Computed values

harmonic transition-state theory on r2SCAN+rVV10//rev-vdW-DF2 gives the reaction Ru(CH2CHCHCH2)(PhEt)* → Ru(CH2CHCHCH2)* + PhEt* on Ru(10-15) precovered with 5.9 O per nm² (1.69 nm² cell, PhEt: ethylbenzene) (remark: the same calculation in rev-vdW-DF2 missed its lab check on clean surfaces' barriers; the layer rearranges into a higher form than its reference, and a lower one may exist; the search may have missed a lower arrangement of the layer; a lower path, on which other bonds change too, may exist; only an estimate, as no saddle converged; may be too fast, as any rise to the separated fragments isn't counted) a log10 of the rate constant of the forward reaction in s⁻¹ at 200 °C of 6.5, a log10 of the rate constant of the forward reaction in s⁻¹ at 300 °C of 7.6, a log10 of the rate constant of the forward reaction in s⁻¹ at 400 °C of 8.3 and a log10 of the reactive sticking probability at 300 °C, assuming no blocking by the layer of 0.0. harmonic transition-state theory on rev-vdW-DF2 predicts that the reaction Al(CH3)2(Cp)* → Al(CH3)2* + (Cp)* on Al-terminated Ni2Al3(10-11) (remark: this method missed its lab check on barriers; an adsorbate's ring lies on the surface, and has nearly left its metal) has a log10 of the rate constant of the forward reaction in s⁻¹ at 200 °C of 13.0, a log10 of the rate constant of the forward reaction in s⁻¹ at 300 °C of 13.1 and a log10 of the rate constant of the forward reaction in s⁻¹ at 400 °C of 13.1. harmonic transition-state theory on r2SCAN+rVV10//rev-vdW-DF2 predicts that the reaction SiHCH3* → CH3* + SiH* on Ni/Si-terminated NiSi(010) (axes b < a < c) (remark: the same calculation in rev-vdW-DF2 missed its lab check on barriers) has a log10 of the rate constant of the forward reaction in s⁻¹ at 200 °C of 3.2, a log10 of the rate constant of the forward reaction in s⁻¹ at 300 °C of 4.9, a log10 of the rate constant of the forward reaction in s⁻¹ at 400 °C of 6.0 and a log10 of the reverse rate constant in s⁻¹ at 300 °C, per site at unit coverages of 4.5. harmonic transition-state theory on optB88-vdW//rev-vdW-DF2 gives the reaction AlH3(N(CH3)3)* → AlH3* + N(CH3)3* on Mo(110) precovered with 3.6 N(CH3)2 per nm² (1.12 nm² cell) (remark: the same calculation in rev-vdW-DF2 missed its lab check on clean surfaces' barriers; the layer rearranges into a higher form than its reference, and a lower one may exist; it may split as it lands; no saddle, and the path may rise further; may be too fast, as any rise to the separated fragments isn't counted) a log10 of the rate constant of the forward reaction in s⁻¹ at 200 °C of -3.1, a log10 of the rate constant of the forward reaction in s⁻¹ at 300 °C of 0.0 and a log10 of the rate constant of the forward reaction in s⁻¹ at 400 °C of 2.2.